First-principles data

tetragonal TiSb2(101) slab (space group I4/mcm) / r2SCAN+rVV10 / workfunction: 4.37 eV
LuTe3 (space group P-1), (001) surface / r2SCAN+D4 / workfunction: 6.21 eV
trigonal Pt7Cu2(0001) slab (space group P-31m) / r²SCAN / workfunction: 5.61 eV
tetragonal HfZr4Ge3(411) slab (space group I4/mcm) / r²SCAN / workfunction: 3.72 eV